| formula | symmetry | functional | remark | heat of formation [eV per atom] | experiment |
|---|---|---|---|---|---|
| HoNdMn7Co10 | R3m | GGA-PBE | - | 0.01 | - |
| LaIn3 | Pm-3m | r²SCAN | - | -0.60 | formation enthalpy = -49.94 kcal/mol (AuCu3 type, 298 K, DTA) |
| CaZrMn4Si4 | C2/m | GGA-PBE | doubtful: it includes the strain energy of another functional's geometry | -0.49 | - |
| CoAgCu | P3m1 | optB88-vdW | - | 0.30 | - |